Simulation summary

Within DLPNO-CCSD(T)/CBS//B3LYP-D4 plus ωB97M-V/SMD solvation with no outer waters and a literature proton hydration energy, [Co(NH₃)₃(H₂O)₃]³⁺(aq) ⇌ [Co(NH₃)₃(OH)(H₂O)₂]²⁺(aq) + H⁺(aq) (remark: the same calculation in ωB97M-V/SMD missed its lab check; the method's mean absolute error on like measurements is 4.4 log units; a species may have a lower form) is found to have an acid dissociation exponent at 25 °C of -0.5.
the deprotonation of [Hf(C₃H₂O₄)(OH)₂(H₂O)₃] in water to give [Hf(C₃H₂O₄)(OH)₃(H₂O)]⁻, H₂O and H⁺ (ligand, in any protonation state: malonate) was studied in ωB97M-V/SMD//B3LYP-D4 with no outer waters and a literature proton hydration energy (remark: this method missed its lab check; the method's mean absolute error on like measurements is 4.1 log units), where its acid dissociation exponent at 25 °C equals 0.5 and its standard Gibbs free energy of reaction at 25 °C equals 2.7 kJ/mol.
H⁺ release on reaction of aqueous [SbCl₃(OH)]⁻ with H₂O to form [SbCl₃(OH)₂]²⁻ was studied in DLPNO-CCSD(T)/CBS//B3LYP-D4 plus ωB97M-V/SMD solvation with no outer waters and a literature proton hydration energy (remark: the same calculation in ωB97M-V/SMD missed its lab check; the method's mean absolute error on like measurements is 4.4 log units), where its acid dissociation exponent at 25 °C equals 10.4.
the acid dissociation [Cu(C₄H₄O₆)(H₂O)₃] ⇌ [Cu(C₄H₃O₆)(H₂O)₃]⁻ + H⁺ in water (ligand, in any protonation state: L-tartrate) was studied in LC-ωPBE-D3(BJ)/SMD//B3LYP-D4 with no outer waters and a literature proton hydration energy (remark: the same calculation in ωB97M-V/SMD missed its lab check; the method's mean absolute error on like measurements is 4.1 log units), where its acid dissociation exponent at 25 °C equals 9.6.